Simulation summary

With GGA-PBEsol, we obtain for La3YBi4 (Cmmm) a density of states within about 0.2 eV of the Fermi level of 0.151 states/eV per atom.